Compound & Symmetry & System & Method & Remark & Principal ¹³C hyperfine value (smallest in size) [MHz] & Principal ¹³C hyperfine value (middle in size) [MHz] & Principal ¹³C hyperfine value (largest in size) [MHz] & Core-polarization part of the isotropic ¹³C hyperfine coupling [MHz] \\
\hline
3C-SiC & - & vanadium dopant on a Si site, 3C polytype, charge -1, spin 1, about Td symmetry, nucleus: C with 4 Si at 1.87 to 1.89 Å, 4.78 Å from the atom with the most spin, mean of 12 alike & HSE & - & 0.60 & 0.66 & 1.10 & 0.04 \\
C & Fd-3m & Ga_C, charge +1, spin 1, about C3v symmetry, nucleus: C with 3 C at 1.49 to 1.51 Å and 1 Ga at 1.82 Å, with the most spin, mean of 3 alike & HSE & probably depends on the cell's size & -0.07 & -1.75 & 43.9 & -18.2 \\